compound & symmetry & theory & result & observed \\
\hline
rhombohedral ZrSn(BO3)2 & R-3, no. 148 & HSE06 & calculated direct gap Eg^dir 4.64 eV & - \\
tetragonal Be2GeO4 & I-42d, no. 122 & HSE06 & calculated direct gap Eg^dir 6.05 eV; mass per unit volume 4.25 g cm⁻³; signed distance to the hull of all other phases (positive above) 74 meV/atom & Be2GeO4 (R-3): density 3.868 g/cm³ \\